First-principles data

r²SCAN gives zinc-blende CuCl a shear modulus of elasticity of 9.3 GPa, a Young modulus of 26.3 GPa, a Poisson's ratio of 0.42, a ρ of 4.28 g/cm3, a bulk modulus B of 56.9 GPa and a universal elastic anisotropy (AU) of 1.1. In experiments on it, the shear modulus is 8.78 GPa (zincblende, Hill average from single-crystal stiffnesses, ultrasonic pulse), the Young's modulus is 24.8 GPa, the Poisson's ratio is 0.396 (zincblende, Hill average from single-crystal stiffnesses, ultrasonic pulse), the density is 4139 kg/m³ and the bulk modulus is 39.3 GPa (sphalerite).

r²SCAN predicts that Sc5Ru4Ga [P4/mmm] has an unscreened intraband plasma energy of 5.86 eV, a minimum unscreened plasma energy over polarizations of 4.64 eV, a lowest plasmon frequency of 11.88 eV, a solar absorptance of an opaque sample of 43 %, a visible light transmission (VLT) through a 10 nm film of 30 % and a hyperbolic bandwidth of 0.00 eV.

r²SCAN predicts that ZrFe4Al8 [I4/mmm] has an elastic tensor component C11 of 294 GPa, an elastic tensor component C12 of 42.1 GPa, an elastic tensor component C13 of 42.6 GPa, an elastic tensor component C33 of 307 GPa, an elastic tensor component C44 of 74.0 GPa and an elastic tensor component C66 of 85.4 GPa.

r²SCAN gives Pd9PtBi2 [P4/mmm] a product of resistivity and electron mean free path along the least favourable axis of 26.0 ×10⁻¹⁶ Ω m².

r²SCAN+rVV10 gives CsRbGeOSeS [C2/m] an abs(CQ) for Rb of 11.6 MHz, a highest pure quadrupole resonance frequency of rubidium of 5.81 MHz, an EFG Vzz (Ge) of 9.35 ×10²¹ V/m², a Ge-site field-gradient asymmetry parameter of 0.35, an abs(CQ) for Ge of 44.3 MHz and a highest pure quadrupole resonance frequency of germanium of 7.31 MHz.

r²SCAN+U predicts that La3CeO4Cl4 [Pmm2] has a valence band effective density of states Nv at room temperature of 9.7e+20 cm^-3, an energy separation to the next valence band of the same spin of 2.69 eV and a ΔE to VB top of opposite spin of 2.70 eV.

r²SCAN+U+rVV10 gives CsLiCoI4 [P21/m] an atomic volume of 38.2 Å3/atom.

r²SCAN gives SrAg2Ga2 [P4/nmm] an atomic volume of 21.8 Å3/atom.

HSE gives BaScO2F [P4/mmm] a theoretical minimum direct band gap of 5.25 eV and a bandgap calculated with spin–orbit coupling (SOC) of 4.83 eV.

HSE gives Sr5PbSe6 [C2/m] a theoretical electronic band gap of 3.22 eV.

r²SCAN predicts that Ti2VMo3 [Cmmm] has a hyperbolic bandwidth of 0.00 eV and an average interband contribution to Im(ε) in the 800–2500 nm range of 36.

r²SCAN predicts that TiCoPdZn [P4mm] has an unscreened intraband plasma energy of 4.36 eV, a minimum unscreened plasma energy over polarizations of 3.54 eV, a lowest plasmon frequency of 12.94 eV, a solar absorptance of an opaque sample of 46 %, a visible light transmission (VLT) through a 10 nm film of 22 % and a hyperbolic bandwidth of 0.00 eV.

r²SCAN gives CaYIr2Al [Imm2] a compression modulus of 115 GPa.

r²SCAN gives Mg2Rh5ZnP2 [P4/mbm] an unscreened intraband plasma energy of 3.42 eV, a minimum unscreened plasma energy over polarizations of 2.15 eV, a lowest plasmon frequency of 19.58 eV, a −Re(ε)/Im(ε) at a wavelength of 633 nm of 0.19, a solar absorptance of an opaque sample of 43 % and a visible light transmission (VLT) through a 10 nm film of 31 %.

r²SCAN predicts that La4Ir2Pd [C2/m] has a compression modulus of 54 GPa.

r²SCAN+U predicts that LaCr4Am3O12 [Pm] has a density of states effective mass for electrons of 3.8 mₑ, a NC (300 K) of 1.8e+20 cm^-3, an energy separation to the next conduction band of the same spin of 0.06 eV, a separation between the spin-up and spin-down conduction band minima of 1.60 eV, a hole effective mass mp* of 4.4 mₑ and a mdh* of 3.0 mₑ.

r²SCAN gives CuNiIrS4 [Imma] an elastic tensor component C11 of 180 GPa, an elastic tensor component C12 of 74.8 GPa, an elastic tensor component C13 of 89.1 GPa, an elastic tensor component C22 of 194 GPa, an elastic tensor component C23 of 93.4 GPa and an elastic tensor component C33 of 172 GPa.

r²SCAN gives Ba2NdRuO6 [C2/m] an electron effective mass m* of 0.88 mₑ.

r²SCAN+rVV10 gives RbLiYI5 [C2/c] an abs(CQ) for Li of 0.022 MHz, a highest pure quadrupole resonance frequency of lithium of 0.012 MHz, an EFG Vzz (Y) of 2.15 ×10²¹ V/m² and an Y-site field-gradient asymmetry parameter of 0.66.

r²SCAN predicts that Sr2AuAl [P21/m] has an elastic tensor component C11 of 59.3 GPa, an elastic tensor component C12 of 28.7 GPa, an elastic tensor component C13 of 22.0 GPa, an elastic tensor component C22 of 53.5 GPa, an elastic tensor component C23 of 23.9 GPa and an elastic tensor component C33 of 54.7 GPa.

r²SCAN gives IrGe4 [Ccce] a compression modulus of 109 GPa.

HSE gives RbK2RhH6 [Fm-3m] a theoretical electronic band gap of 4.73 eV.

r²SCAN gives RbK2PdF6 [P21/c] a theoretical electronic band gap of 1.05 eV.

r²SCAN predicts that Ca3SnSi2O9 [P21/c] has a conduction-band effective mass 24° off the bc-plane normal of 0.53 mₑ, an electron effective mass along the b axis of 0.54 mₑ and an electron effective mass along an axis tilted 11 degrees from [10−1] of 0.60 mₑ.